DD-r2SCANH gives BiBr₆Li₂Rb in R3̄ a calculated band-gap energy of 5.60 eV. PBEsol gives trigonal SrSnWO<sub>6</sub> in P312 (remark: without LO-TO splitting) a highest phonon wavenumber at q = 0 (without LO–TO splitting) of 764 cm-1.